Calculated properties

[revPBE] Co8TaTi3 (R3m): D(E) averaged from about 0.4 eV below to about 0.4 eV above EF = 1.383 states/eV per atom, DOS spin polarization near EF = -10.00 %, largest atomic spin magnetic moment = 0.357 μ_B
[r2SCAN+rVV10] AlAsGaN (Cm), Cm order with 56% unlike pairs: D(E) averaged from about 0.4 eV below to about 0.4 eV above EF = 0.107 states/eV per atom